Calculated properties

Boltzmann equation in r2SCAN+U run on CaVO2 (R-3m) finished: mean phonon Γ/ω (r2SCAN+U, 300 K) = 0.7 %
HSE run on ordered Mg0.5Cd0.5S (P-4m2) finished: magnetic moment per atom = 0.00 μB/atom
r²SCAN run on orthorhombic Ru2Ge3 finished: aa component of the lattice thermal conductivity tensor at 300 K (BTE with r2SCAN force constants) = 2.33 W/(m K), lattice thermal conductivity along the b axis at 300 K (BTE, r2SCAN) = 2.54 W/(m K), κ_ph ∥ c (300 K, BTE, r2SCAN) = 3.19 W/(m K), κ-weighted median phonon MFP (r2SCAN, BTE, 300 K) = 28.7 nm, lattice contribution to the thermal conductivity at 300 K (directional average, single isotope per element, r2SCAN + BTE) = 2.77 W/(m K), four-phonon scattering rate of heat-carrying phonons normalized to their total rate at 300 K (Boltzmann equation, r2SCAN functional) = 7.7 %
r2SCAN, with independent particles run on Ta2Al4C5 (R-3m) finished: thin-film extinction coefficient (k) at λ = 365 nm = 1.26, 365 nm refractive index (RI) of the film = 2.69